At the DFT (r2SCAN) level, the (010) surface of Eu2CN2Cl2 [C2/m] (10.3 Å film) shows an ionization energy of 2.24 eV.